Computed values

formula & case & theory & remark & log10 of the uptake rate on Pt(111) over that on SiO2 (150 °C) \\
\hline
bare Pt(111) as against amorphous SiO$_2$ with 4.1 × 10¹⁴ OH/cm² & initial uptake of tricarbonyl(trimethylenemethane)ruthenium after the inhibitor (dimethylamino)trimethylsilane (100 Pa; a layer with a one-molecule gap in each cell wherever it stays), precursor at 10 Pa & transition-state theory on r²SCAN+rVV10 (no better than guessing on published processes) & this method missed its lab check on sticking probabilities; first steps on ideal surfaces, not a film's selectivity; one patch of a glass that a learned potential made; the reference surface relaxed to a lower form; the slab has a lower form; this approach missed its lab check on selectivity; uptake on Pt(111) may be too high; uptake on SiO2 is rough & 18.1 \\